Calculated properties

Crystal, Symmetry, Functional, Result
ZrZn, Pm-3m, r²SCAN, heat of formation -0.32 eV per atom
LiSbSi2O6, C2/c, r²SCAN, volume per atom 12.7 Å3/atom